{"compound": "bare TiSi2 (C54) (001)", "system": "reaction Si(nPr)(OMe)3 → Si(nPr)(OMe)2* + OMe* (Si(nPr)(OMe)3 = trimethoxy(propyl)silane), in-plane cell area 1.57 nm², pressure of the gas 10 Pa", "method": "transition-state theory on rev-vdW-DF2//r2SCAN+rVV10", "remark": "this method missed its lab check on sticking probabilities; a lower, reacted state exists; includes a rearrangement of the surface; other bonds change too; the product can fall back, so it assumes a further step that takes 1 s; the slab has a lower form", "log10(net TOF / s⁻¹) at 150 °C, without competing reactions": 2.9, "log10(net TOF / s⁻¹) at 250 °C, without competing reactions": 2.5, "log10(net TOF / s⁻¹) at 350 °C, without competing reactions": 0.9, "log10(net TOF / s⁻¹) at 450 °C, without competing reactions": -1.4}
{"compound": "clean Cu(111)", "system": "reaction CF3C2H4SH → C3H4F3S* + H* (by S-H scission), in-plane cell area 0.88 nm², pressure of the gas 10 Pa", "method": "transition-state theory on r2SCAN+rVV10", "remark": "this method missed its lab check on sticking probabilities; assumes that the H is carried off", "log10(net TOF / s⁻¹) at 150 °C, without competing reactions": 4.4, "log10(net TOF / s⁻¹) at 250 °C, without competing reactions": 4.3, "log10(net TOF / s⁻¹) at 350 °C, without competing reactions": 4.1, "log10(net TOF / s⁻¹) at 450 °C, without competing reactions": 3.8}
{"compound": "a-Si3N4 with 4.3 F/nm² and 4.3 NH/nm²", "system": "reaction F* + HfCl4 → Cl* + HfFCl3, in-plane cell area 1.16 nm², pressure of the gas 10 Pa", "method": "transition-state theory on rev-vdW-DF2//r2SCAN+rVV10", "remark": "this method missed its lab check on sticking probabilities; its edge-sharing tetrahedra may be unusually reactive; one patch of a glass that a learned potential made; the slab has a lower form", "log10(net TOF / s⁻¹) at 150 °C, without competing reactions": -5.3, "log10(net TOF / s⁻¹) at 250 °C, without competing reactions": -4.4, "log10(net TOF / s⁻¹) at 350 °C, without competing reactions": -3.9, "log10(net TOF / s⁻¹) at 450 °C, without competing reactions": -3.4}
{"compound": "clean W(110)", "system": "reaction Ti(NMe2)4 → C8H23N4Ti* + H* (by C-H scission; Ti(NMe2)4 = tetrakis(dimethylamido)titanium), in-plane cell area 1.13 nm², pressure of the gas 10 Pa", "method": "transition-state theory on r2SCAN+rVV10", "remark": "this method missed its lab check on sticking probabilities", "log10(net TOF / s⁻¹) at 150 °C, without competing reactions": 4.2, "log10(net TOF / s⁻¹) at 250 °C, without competing reactions": 4.2, "log10(net TOF / s⁻¹) at 350 °C, without competing reactions": 4.1, "log10(net TOF / s⁻¹) at 450 °C, without competing reactions": 4.1}
{"compound": "non-crystalline SiO2 with 4.1 surface OH groups per square nanometer", "system": "reaction [CHO2]* + HfCp(NMe2)3 → NMe2* + [CHO2]Hf(C5H5)(NMe2)2 (HfCp(NMe2)3 = (cyclopentadienyl)tris(dimethylamido)hafnium) at a full inhibitor layer of HCOOH (bound by HCOOH + OH* → CHO2* + H2O; 4.1 per nm²), in-plane cell area 1.45 nm², pressure of the gas 10 Pa", "method": "transition-state theory on optB88-vdW//r2SCAN+rVV10", "remark": "not checked against measurements; one patch of a glass that a learned potential made; the slab has a lower form; with estimated vibrations", "log10(net TOF / s⁻¹) at 150 °C, without competing reactions": -14.4, "log10(net TOF / s⁻¹) at 250 °C, without competing reactions": -12.8, "log10(net TOF / s⁻¹) at 350 °C, without competing reactions": -11.7}
{"compound": "bare Ru(0001)", "system": "reaction MoO2Cl2 → MoO2Cl2* (between the inhibitors) at a full inhibitor layer of butanethiol (bound by BuSH → C4H9S* + ½ H2; 5.7 per nm²), less one molecule per cell,, 1.57 nm² cell, gas at 10 Pa", "method": "transition-state theory on optB88-vdW//r2SCAN+rVV10", "remark": "not checked against measurements; from a constrained structure, not a true saddle; the adsorbed precursor is ionized, so this holds only at about one per cell; the top may be a constrained point on the way into the layer; with estimated vibrations", "log10(net TOF / s⁻¹) at 250 °C, without competing reactions": 3.3, "log10(net TOF / s⁻¹) at 400 °C, without competing reactions": 2.5, "log10(net TOF / s⁻¹) at 550 °C, without competing reactions": 1.7}
{"compound": "non-crystalline HfO2 with 6.7 surface OH groups per square nanometer", "system": "reaction O-H* + HfCl4 → O-HfCl3* + HCl at a full inhibitor layer of ethanethiol (bound by EtSH + OH* → C2H5S* + H2O; 3.3 per nm²), less one molecule per cell,, in-plane cell area 1.19 nm², pressure of the gas 10 Pa", "method": "transition-state theory on optB88-vdW//r2SCAN+rVV10", "remark": "not checked against measurements; one patch of a glass that a learned potential made; with estimated vibrations", "log10(net TOF / s⁻¹) at 150 °C, without competing reactions": -3.0, "log10(net TOF / s⁻¹) at 250 °C, without competing reactions": 0.0, "log10(net TOF / s⁻¹) at 350 °C, without competing reactions": 2.1}
{"compound": "non-crystalline Al2O3 with 7.2 surface OH groups per square nanometer", "system": "reaction [C2H3O2]* + Mo(PhEt)2 → [C2H3O2]Mo(PhEt)* + PhEt (Mo(PhEt)2 = bis(ethylbenzene)molybdenum) at a full inhibitor layer of acetic acid (bound by AcOH + OH* → C2H3O2* + H2O; 5.4 per nm²), less one molecule per cell,, in-plane cell area 1.11 nm², pressure of the gas 10 Pa", "method": "transition-state theory on optB88-vdW//r2SCAN+rVV10", "remark": "not checked against measurements; a higher saddle may lie on the way; an unconfirmed saddle; one patch of a glass that a learned potential made; the reference layer relaxed to a lower form; the slab has a lower form; with estimated vibrations", "log10(net TOF / s⁻¹) at 150 °C, without competing reactions": -9.1, "log10(net TOF / s⁻¹) at 250 °C, without competing reactions": -7.3, "log10(net TOF / s⁻¹) at 350 °C, without competing reactions": -6.1}
{"compound": "clean Mo(110)", "system": "reaction Ru(EtCp)2 → Ru(EtCp)* + EtCp* (Ru(EtCp)2 = bis(ethylcyclopentadienyl)ruthenium) at a full inhibitor layer of 3-hexyne (bound by hexyne → C6H9* + ½ H2; 3.3 per nm²), less one molecule per cell,, in-plane cell area 1.54 nm², pressure of the gas 10 Pa", "method": "transition-state theory on rev-vdW-DF2//r2SCAN+rVV10", "remark": "not checked against measurements; a spectator ligand has slipped on or left its metal; from a constrained structure, not a true saddle; the inhibitors move aside, over an unknown barrier; the product can fall back, so it assumes a further step that takes 1 s; with estimated vibrations", "log10(net TOF / s⁻¹) at 150 °C, without competing reactions": -23.7, "log10(net TOF / s⁻¹) at 250 °C, without competing reactions": -21.9, "log10(net TOF / s⁻¹) at 350 °C, without competing reactions": -20.6}
{"compound": "non-crystalline TiO2 with 4.1 surface OH groups per square nanometer", "system": "reaction O-[C3H9Si]* + MoO2Cl2 → O-MoOCl2(O[C3H9Si])* at a full inhibitor layer of (dimethylamino)trimethylsilane (bound by SiMe3(NMe2) + H* → SiC3H9* + C2H7N; 3.4 per nm²), less one molecule per cell,, in-plane cell area 1.46 nm², pressure of the gas 10 Pa", "method": "transition-state theory on rev-vdW-DF2//r2SCAN+rVV10", "remark": "not checked against measurements; one patch of a glass that a learned potential made; the product can fall back, so it assumes a further step that takes 1 s; with estimated vibrations", "log10(net TOF / s⁻¹) at 250 °C, without competing reactions": -10.3, "log10(net TOF / s⁻¹) at 400 °C, without competing reactions": -10.1, "log10(net TOF / s⁻¹) at 550 °C, without competing reactions": -10.9}
{"compound": "amorphous Ta2O5 with 4.7 OH per nm²", "system": "reaction O-[C4H12NSi]* + MoO2Cl2 → O-MoO2Cl* + [C4H12NSi]Cl at a full inhibitor layer of bis(dimethylamino)dimethylsilane (bound by SiMe2(NMe2)2 + H* → SiC4H12N* + C2H7N; 3.1 per nm²), less one molecule per cell,, 1.27 nm² cell, gas at 10 Pa", "method": "transition-state theory on optB88-vdW//r2SCAN+rVV10", "remark": "not checked against measurements; one patch of a glass that a learned potential made; the slab has a lower form; with estimated vibrations", "log10(net TOF / s⁻¹) at 250 °C, without competing reactions": -10.1, "log10(net TOF / s⁻¹) at 400 °C, without competing reactions": -8.1, "log10(net TOF / s⁻¹) at 550 °C, without competing reactions": -6.7}
{"compound": "hydroxylated m-ZrO2(-111) with 4.5 × 10¹⁴ bridging OH/cm²", "system": "reaction O-H* + Ru(EtCp)2 → O-Ru(EtCp)* + EtCpH (Ru(EtCp)2 = bis(ethylcyclopentadienyl)ruthenium) at a full inhibitor layer of (dimethylamino)trimethylsilane (bound by SiMe3(NMe2) + H* → SiC3H9* + C2H7N; 3.0 per nm²), less one molecule per cell,, in-plane cell area 1.33 nm², pressure of the gas 10 Pa", "method": "transition-state theory on r2SCAN+rVV10", "remark": "not checked against measurements; with estimated vibrations", "log10(net TOF / s⁻¹) at 150 °C, without competing reactions": -27.5, "log10(net TOF / s⁻¹) at 250 °C, without competing reactions": -22.6, "log10(net TOF / s⁻¹) at 350 °C, without competing reactions": -19.3}